Computed values

Task: estimate the r2SCAN result for monoclinic CaYIr in C2/m.
Answer: average interband ε₂ between 800 and 2500 nm 23